crystal	system	theory	remark	film energy relative to the polar orthorhombic phase (Pca2_1) film [meV per formula unit]
P21/c ZrO2 with 3.12% of the cations replaced by Be, charge-balanced by O vacancies at 1.56% site concentration	film constrained in plane to the (001) net of the polar phase, biaxially strained by 0%, own lowest-energy orientation, alloy modeled by one Zr31BeO63 SQS	GGA-PBEsol	not checked against measurements	-55.9
tetragonal (P42/nmc) phase of ZrO2 doped with Ga on 6.25% of cation sites, with 1.56% of the O sites vacant for charge compensation	film constrained in plane to the (111) net of the polar phase, biaxially strained by 0%, own lowest-energy orientation, alloy modeled by one Zr30Ga2O63 SQS	r²SCAN	the same calculation in r2SCAN+rVV10 missed its lab check	1.2
tetragonal (P42/nmc) phase of Hf0.5Zr0.5O2 doped with Be on 3.12% of cation sites, with 1.56% of the O sites vacant for charge compensation	film constrained in plane to the (001) net of the polar phase, biaxially strained by -2%, own lowest-energy orientation, alloy modeled by one Zr16Hf15BeO63 SQS	GGA-PBEsol	the same calculation in r2SCAN+rVV10 missed its lab check	9.8
P21/c Hf0.5Zr0.5O2 with 6.25% of the cations replaced by Lu, charge-balanced by O vacancies at 1.56% site concentration	film constrained in plane to the (111) net of the polar phase, biaxially strained by +2%, own lowest-energy orientation, alloy modeled by one Hf15Zr15Lu2O63 SQS	DFT-LDA	not checked against measurements	-8.6
Pca2₁ Hf0.5Zr0.5O2 with 3.12% Ba on cation sites, compensated by vacancies on 1.56% of O sites	film constrained in plane to the (001) net of the polar phase, biaxially strained by 0%, own lowest-energy orientation, alloy modeled by one Zr16Hf15BaO63 SQS	DFT-LDA	not checked against measurements	0.0
monoclinic (P21/c) Hf0.5Zr0.5O2 with Sr on 3.12% of the cation sites and compensating vacancies on 1.56% of the O sites	clamped to the polar phase's (001) plane at -2% biaxial strain, in its own lowest orientation, one quasi-random Zr16Hf15SrO63 cell	GGA-PBEsol	not checked against measurements	-30.1
HfO2 in the antipolar orthorhombic Pbca structure with a non-compensated O vacancy content of 3.12% (per O site)	Hf32O62 cell, energetically most favorable orientation of this phase when held to the polar phase's (111) plane at +2% equibiaxial strain	r2SCAN+rVV10	not checked against measurements	-10.1
Pca2₁ ZrO2 with 3.12% Zn on cation sites, compensated by vacancies on 1.56% of O sites	film constrained in plane to the (111) net of the polar phase, biaxially strained by -2%, own lowest-energy orientation, alloy modeled by one Zr31ZnO63 SQS	DFT-LDA	not checked against measurements	0.0
antipolar orthorhombic (Pbca) ZrO2 with Lu on 6.25% of the cation sites and compensating vacancies on 1.56% of the O sites	clamped to the polar phase's (001) plane at 0% biaxial strain, in its own lowest orientation, one quasi-random Zr30Lu2O63 cell	DFT-LDA	not checked against measurements	-8.3
antipolar orthorhombic (Pbca) Hf0.5Zr0.5O2 doped with 12.5 cat.% Gd, charge-compensated by oxygen vacancies on 3.12% of the O sites	film constrained in plane to the (111) net of the polar phase, biaxially strained by -2%, own lowest-energy orientation, alloy modeled by one Hf14Zr14Gd4O62 SQS	GGA-PBEsol	not checked against measurements	6.4
antipolar orthorhombic (Pbca) HfO2 doped with 6.25 cat.% Gd, charge-compensated by oxygen vacancies on 1.56% of the O sites	film constrained in plane to the (001) net of the polar phase, biaxially strained by +3%, own lowest-energy orientation, alloy modeled by one Hf30Gd2O63 SQS	GGA-PBEsol	not checked against measurements	-24.4
tetragonal (P42/nmc) HfO2 with Sc on 6.25% of the cation sites and compensating vacancies on 1.56% of the O sites	clamped to the polar phase's (111) plane at -3% biaxial strain, in its own lowest orientation, one quasi-random Hf30Sc2O63 cell	r2SCAN+rVV10	this method missed its lab check; the tetragonal cell is distorted, and is tetragonal only on average	-27.8